Simulation summary

compound & symmetry & case & theory & remark & result & experiment \\
\hline
Al₃In₃P₄As₂ & #156 & ε_biax = +3% in the (0001) plane, all other strains zero & HSE & - & mean distance to the nearest neighbour 2.498 Å; shortest distance from As to its first shell of neighbours 2.467 Å; longest distance from As to its first shell of neighbours 2.610 Å & - \\
Ga₂CuIr₂FeTi₂ & #115 & P4̄m2 ordered phase, 100% dissimilar pairs & GGA-PBEsol & - & magnetic moment 0.0 μB/atom & - \\
InSe2 & P-3m1 & - & MS-B86bl & - & calculated band gap 0.0 eV & - \\
MgAu₄Ca₅ & #123 & +2.4% uniaxial deformation along [001] & SevenNet-0 (machine-learned potential) & - & volume 26 Å³/atom & - \\
Sn₂AlCo₂ & #164 & - & GGA-PBEsol & - & volume 16 Å³/atom & - \\
CoPtSr₂Si₂ & #115 & - & r²SCAN & - & lattice constant a 3.949 Å; lattice constant c 9.186 Å; density 5.626 g/cm³; mean distance to the nearest neighbour 2.633 Å; shortest distance from Sr to its first shell of neighbours 3.171 Å; longest distance from Sr to its first shell of neighbours 3.427 Å & - \\
AlLiCs₂H₆ & #225 & fixed Rb₂LiAlH₆ cell & HSE06+BSE & - & median energy of the optical transitions 5.933 eV & - \\
CoIn₄ & #72 & - & GGA-PBEsol & doubtful & density of states within about 0.2 eV of the Fermi level 0.479 states/eV per atom & - \\
NiOsSc₂ & #123 & - & HSEsol & - & elastic constant C33 258.8 GPa; elastic constant C44 59.31 GPa; Poisson's ratio (Hill average) 0.280; longitudinal speed of sound in a polycrystal 5.263 km/s; transverse speed of sound in a polycrystal 2.908 km/s; elastic Debye temperature 385.5 K & - \\
Zn₄CsP₂As & #123 & - & B3LYP & - & volume 24 Å³/atom & - \\
BiSr₂CsO₅ & #71 & fixed RbSr₂BiO₅ cell & evGW0@r2SCAN & - & calculated smallest direct gap 3.565 eV & - \\
MgLa2MoO6 & R-3 & - & r²SCAN & - & volume 13 Å³/atom & - \\
C₁₁H₁₇NO₃ & #1 & - & HSE06+D3(BJ) & - & calculated smallest direct gap 5.694 eV & - \\
HfSn₂SSe₅ & #156 & - & optB86b-vdW & - & electron effective mass 0.40 m_e & - \\
ordered Ga₀.₆Al₀.₄As & #119 & - & r²SCAN & - & hole mass (harmonic mean over directions) 0.182 m_e & - \\
AlCu₄Pt₂ & #12 & - & EAM (force field) & doubtful: it relaxed to a cell whose proportions differ from the given one's by over 8% & lowest optical phonon at the zone centre (negative if imaginary) 59.47 cm⁻¹ & - \\
Fe₂CrMgB₄ & #47 & - & r²SCAN & - & magnetic moment 0.4 μB/atom & - \\
CsHAs2MoO9 & P21/c & - & mBEEF & doubtful & electron effective mass 3.15 m_e & - \\
CoMg₄STe₄ & #82 & - & r²SCAN & - & magnetic moment 0.3 μB/atom & - \\
RhThP & #216 & - & HSE & - & volume 22 Å³/atom & - \\
CoO (cobalt(II) oxide) & #216 & ferromagnetic alignment & LDA & - & density of states within about 0.4 eV of the Fermi level 1.097 states/eV per atom; spin polarisation near the Fermi level 20.08 %; largest spin moment on one atom 1.305 μB & CoO (Fm-3m): ordered moment 3.8 μB (for Co, bulk) \\
FeTl₂Se₂ & #72 & fixed K₂FeSe₂ cell & HISS & doubtful: it relaxed to a cell whose proportions differ from the given one's by over 8% & calculated band gap 1.6 eV & - \\
Pt3CuAl2 & P3m1 & - & GGA-PBEsol & - & bulk modulus 190 GPa & - \\
InWOBr₄ & #12 & biaxial ε_∥ = -3%, (100) plane & optB88-vdW & - & density of states within about 0.2 eV of the Fermi level 0.790 states/eV per atom & - \\